First-principles data

Lu₂O₂Se (#164)
functional: HSE06 hybrid DFT
calculated VBM–CBM gap: 3.1 eV

orthorhombic CsPbBr₃, gap: HSE06, wavelength: 589, thickness: 500
functional: r2SCAN+rVV10 with independent particles and HSE06's gap, at 589 nm
refractive index n at 589 nm (below the direct band gap): 2.05
optical birefringence at λ = 589 nm (provided ħω is below the direct bandgap): 0.077

RbLiAgCl₃ (#9)
functional: HSE06 hybrid DFT
calculated VBM–CBM gap: 4.5 eV

Cs3LiPt2Se4 (Immm)
functional: vdW-DF-cx
calculated density: 6.60 g cm⁻³
energy above the lowest-energy combination of other phases: -3 meV atom⁻¹

Rb₂LiYBr₆ elpasolite (#225)
functional: r2SCAN+rVV10
calculated density: 3.87 g cm⁻³
energy above the lowest-energy combination of other phases: 11 meV atom⁻¹
cohesive energy per atom: 3.69 eV/atom
expt.: Rb2LiYBr6 (phase not stated): density = 3.8 g/cm³ (Ce-doped)

EuB₈O₇N₄ (#1)
functional: r2SCAN meta-GGA
modulus of rigidity: 43 GPa
Young's modulus: 109 GPa

Be₃As₂ (#206)
functional: diffusion Monte Carlo on cohesion (with LDA's fixed nodes, against r2SCAN+rVV10)
change in cohesive energy on going from DFT to diffusion QMC: -0.40 eV/atom

Co2O3 (R-3c)
functional: r2SCAN meta-GGA
calculated density: 6.54 g cm⁻³
energy above the lowest-energy combination of other phases: -50 meV atom⁻¹
cohesive energy per atom: 4.92 eV/atom
expt.: Co2O3 (phase not stated): density = 5.18 g/cm³ (288 to 298 K)

LaHBr2 (P63/mmc)
functional: HSE06+D3
average volume per atom: 24 Å³/atom

BaMnSbAs (#129)
functional: r2SCAN meta-GGA
magnetovolume expansion: 9.01 %
magnetic deformation Σ_M: 1.71 %

DyBS3 (R-3)
functional: r2SCAN+rVV10
remark: 4f moments left out
magnetic moment: 0.0 μB/atom

LiVTc₂O₆ (#58)
functional: r2SCAN+U
maximum on-site magnetic moment: 1.55 Bohr magnetons
volume magnetization μ_0M: 0.00 T
min(E_non-FM) − E_FM: -242 meV per magnetic atom